Simulation summary

compound  space group  theory  conduction-band effective mass [mₑ]
ScCoH3  #63  r²SCAN  0.70
C10H8CdN6S2  #64  r2SCAN+rVV10  2.60
Li4ThSe4  #12  r²SCAN  1.30
GaIrSe3  #62  r²SCAN  1.00
La4Mn3TiO12  #2  r2SCAN+U  0.89
C3H3O3F4  #15  r2SCAN+rVV10  4.80
BaAl2Te4  I4/m  r2SCAN+rVV10  0.60
HgIn2Se3S  #1  r2SCAN+rVV10  0.14
Rb2MnZr3S8  #160  r2SCAN+rVV10  1.00
Rb2GaCrF6  Fm-3m  r2SCAN+U  11.00
CsTbTe2  #194  r2SCAN+rVV10  0.47
1T-Gd2CBr2  -  r2SCAN+rVV10  0.37
CuMo2O7  #13  r²SCAN  4.20
gamma-silver sulfide iodide  -  r²SCAN  0.20
ZrSnSe2S2  #31  r2SCAN+rVV10  0.55
Hg2ZnS3  Cmc21  r²SCAN  0.09